DFT results

Within HSE06 hybrid DFT, the (11-20) surface plane of trigonal Mg₂CdHgTe₄ in P3m1, no. 156 (11.4 Å thick) is found to have a calculated minimum direct band gap of 2.128 eV.
trigonal Ni₂AgAl₃ in P3m1, no. 156 was studied in r2SCAN meta-GGA, where its density of states within about 0.2 eV of the Fermi energy equals 0.403 states/eV per atom.